GaN (P63mc), Sb on Ga's site at the I1 stacking fault on (0001), charge 0 by r²SCAN (remark: not checked against measurements; a lower structure may be missing) => ΔE_seg (site adjacent to the fault plane, nearest position, negative = segregation favored) -0.076 eV, Δγ per 1% of sites (dilute random solution estimate) -1.0 mJ/m²